{"formula": "monoclinic RbPb₂BiCl₈", "sg": "No. 10", "xc": "r2SCAN+rVV10", "energy separation between the two highest valence bands [eV]": 0.58}
{"formula": "triclinic CsSrFe₂Br₈", "sg": "No. 2", "xc": "r2SCAN+U+rVV10", "electron occupation of the 5p subshell per cesium atom": 6.0, "occupied Cs 5p band centre relative to the VBM [eV]": -7.62, "electron occupation of the 3d subshell per iron atom": 6.1, "occupied Fe 3d band centre relative to the VBM [eV]": -5.17, "electron occupation of the 4p subshell per bromine atom": 5.6, "occupied Br 4p band centre relative to the VBM [eV]": -2.42}
{"formula": "rhombohedral YGa₃", "sg": "No. 166", "xc": "DFT-r2SCAN", "R(450 nm) [%]": 66, "R(550 nm) [%]": 68, "R(633 nm) [%]": 69, "R(650 nm) [%]": 69}
{"formula": "FePt5Ag2", "sg": "I4/mmm", "xc": "DFT-r2SCAN", "C11 [GPa]": 266, "C12 [GPa]": 170, "C13 [GPa]": 165, "C33 [GPa]": 253, "C44 [GPa]": 82.6, "C66 [GPa]": 92.5}
{"formula": "tetragonal Pd₅TlP", "sg": "No. 123", "xc": "DFT-r2SCAN", "CIE L*": 83, "a* (CIELAB colour)": -4, "colour coordinate b*": 5, "C* value in CIELAB color space": 6}
{"formula": "Fe3Ge", "sg": "Pm-3m", "expt.": "saturation moment per atom 1.65 μB (cubic)", "xc": "r2SCAN with spin–orbit coupling", "μ₀M_spin [T]": 1.85}
{"formula": "Ba2PdAu3Sn4", "sg": "P-4m2", "xc": "DFT-r2SCAN", "density of states at the Fermi level [per eV per atom]": 0.47}
{"formula": "triclinic C₁₀H₁₃CuN₃O₇", "sg": "No. 2", "xc": "r2SCAN+rVV10", "spontaneous magnetization [T]": 0.038}